Computed values

formula, symmetry, functional, result
Cu₂DyBS₄(10-12) surface, P3₁21, r2SCAN, surface energy γ 0.5 J/m2
Zn₃Cs₂Te₄, Ibam, r2SCAN, bulk modulus K 21 GPa
Ta₃Ge₂, P4/mbm, r2SCAN, formation energy from the elements -0.3 eV atom⁻¹
Zn₃Au₄Mg, R-3m, r2SCAN, volume 16 A^3/atom